Simulation summary

| compound | symmetry | functional | volume [Å³/atom] |
|---|---|---|---|
| orthorhombic ordered Cs0.75Na0.25Te | Immm, #71 | PET-OMAD-S (machine-learned potential) | 46.4 |